Calculated properties

## MnCuZnAl (F-43m)
DFT (r2SCAN) results
volumetric mass density: 6.46 g/cm3
cohesion energy: 3.20 eV per atom
N(EF): 0.301 per eV per atom